DFT results

Q: What does HISS + one-dimensional multiphonon theory with HSE06 coupling give for a N vacancy defect adjacent to a Si-on-N antisite defect in beta-silicon nitride (P6$_{3}$/m) (N sites with 3 Si ligands, mean bond length 1.73 Å, and 3 Si ligands, mean bond length 1.74 Å, net spin moment 1 μB when the charge is +3 and 0 μB when it is +2) (remark: the pair isn't bound at some charges; the repulsion is overstated; such values missed their lab check badly, and real capture can be far faster)?
A: The direct multiphonon-emission cross section for valence-band hole capture at 300 K, q = +2 is 3.2e-22 cm².

Q: What does HSE06 + one-dimensional multiphonon theory give for an interstitial H atom adjacent to an interstitial F atom in monoclinic hafnium oxide (P2$_{1}$/c) (N↑ − N↓ equivalent to 1 μB at q = -1 and 0 μB at q = -2, higher-lying local minimum at q = -2) (remark: one charge is never the lowest (negative U); the pair isn't bound at some charges; one charge would lose its carrier to a band; such values missed their lab check badly, and real capture can be far faster)?
A: The σ$_{n}$(T = 300 K) for direct multiphonon capture of an electron at a defect of charge -1 is 1.2e-19 cm², the σ$_{n}$(T = 150 K) for direct multiphonon capture of an electron at a defect of charge -1 is 1.4e-22 cm², the σ$_{n}$(T = 450 K) for direct multiphonon capture of an electron at a defect of charge -1 is 1.9e-18 cm², the C$_{n}$ (300 K, direct multiphonon capture, defect charge q = -1 before capture) is 1.1e-12 cm³/s and the activation energy of the electron capture cross-section near 300 K, charge state -1 is 0.20 eV.

Q: What does DD-r²SCAN + one-dimensional multiphonon theory with HSE06 coupling give for an interstitial H atom adjacent to Ga-site Sn in monoclinic IGZO (InGaZnO$_{4}$) (P2/m) (cation-ordered structure, total magnetic moment 1 μB for q = +1 and 0 μB for q = 0, metastable configuration at q = +1) (remark: one charge is never the lowest (negative U); the pair isn't bound at some charges; one vibration describes it poorly; near or past the s-wave limit, so it only shows fast capture; such values missed their lab check badly, and real capture can be far faster)?
A: The σ$_{n}$(T = 300 K) for direct multiphonon capture of an electron at a defect of charge +1 is 5.8e-13 cm².

Q: What does r²SCAN + one-dimensional multiphonon theory with HSE06 coupling give for Si-site Al in α-quartz silica (P3$_{2}$21) (total magnetization (μB): 1 for q = 0, 0 for q = -1) (remark: from an extrapolated curve; near or past the s-wave limit, so it only shows fast capture; depends on where the coupling is taken; such values missed their lab check badly, and real capture can be far faster)?
A: The direct multiphonon-emission cross section for valence-band hole capture at 300 K, q = -1 is 5.5e-13 cm².

Q: What does HISS + one-dimensional multiphonon theory with HSE06 coupling give for Ga-site Mo in wurtzite gallium nitride (total magnetization (μB): 1 for q = +2, 2 for q = +1) (remark: from an extrapolated curve; other routes probably dominate; such values missed their lab check badly, and real capture can be far faster)?
A: The direct multiphonon-emission cross section for valence-band hole capture at 300 K, q = +1 is 3.5e-22 cm².

Task: estimate the DD-r²SCAN + one-dimensional multiphonon theory with HSE06 coupling result for Si-site Co in 4H-silicon carbide (P6$_{3}$mc) (Si_h site, net magnetic moment 1 μB at q = 0 and 2 μB at q = -1, not the lowest-energy form but a metastable one at q = -1) (remark: from an extrapolated curve; other routes probably dominate; such values missed their lab check badly, and real capture can be far faster).
Answer: direct multiphonon-emission cross section for valence-band hole capture at 300 K, q = -1 7.4e-19 cm²

Task: estimate the r²SCAN + one-dimensional multiphonon theory with HSE06 coupling result for the divacancy in diamond cubic silicon (total magnetization (μB): 0 for q = 0, 1 for q = -1) (remark: may be a broken-symmetry spin state; the spin is unsure; from an extrapolated curve; such values missed their lab check badly, and real capture can be far faster).
Answer: σ$_{n}$(T = 300 K) for direct multiphonon capture of an electron at a defect of charge 0 1.7e-15 cm²

Q: What does HSE06 + one-dimensional multiphonon theory give for O-site Te in beta-gallium oxide (O site, CN = 3 (Ga), d$_{avg}$ = 1.91 Å, M = 1 μB (q = +3), 0 μB (q = +2)) (remark: one charge is never the lowest (negative U); other routes probably dominate; such values missed their lab check badly, and real capture can be far faster)?
A: The σ$_{n}$(T = 300 K) for direct multiphonon capture of an electron at a defect of charge +3 is 3.6e-23 cm², the σ$_{n}$(T = 150 K) for direct multiphonon capture of an electron at a defect of charge +3 is 3.6e-24 cm², the σ$_{n}$(T = 450 K) for direct multiphonon capture of an electron at a defect of charge +3 is 3.1e-22 cm², the C$_{n}$ (300 K, direct multiphonon capture, defect charge q = +3 before capture) is 8.1e-16 cm³/s and the activation energy of the electron capture cross-section near 300 K, charge state +3 is 0.12 eV.

Q: What does r²SCAN + one-dimensional multiphonon theory with HSE06 coupling give for a vacancy in alpha-germanium (total magnetization (μB): 2 for q = -2, 1 for q = -3) (remark: the spin is unsure; one charge would lose its carrier to a band; the carrier changes its orbital on the way; depends on the cell's size; other routes probably dominate; such values missed their lab check badly, and real capture can be far faster)?
A: The σ$_{n}$(T = 300 K) for direct multiphonon capture of an electron at a defect of charge -2 is 1.1e-19 cm².